Simulation summary

TlBa₂BiS₄ [P2/c] / r²SCAN+rVV10 / conduction-band density of states effective mass: 1.38 m_0 / effective electron mass mn* in the direction of lowest mass: 0.30 m_0 / heaviest principal electron mass: 5.42 m_0 / interband spacing to the next-higher band at the electron band edge: 0.02 eV / hole density-of-states effective mass: 1.08 m_0 / mh* along the lightest direction: 0.32 m_0
Sr₃Co(CN)₃ [P6₃/m] / DFT-r2SCAN / net magnetic moment μ: 0.0 μB/atom
Ca₃Ni₄As₄ [P-6m2] / DFT-r2SCAN / net magnetic moment μ: 0.0 μB/atom
ZnAl2 [Immm] / DFT-r2SCAN / net magnetic moment μ: 0.0 μB/atom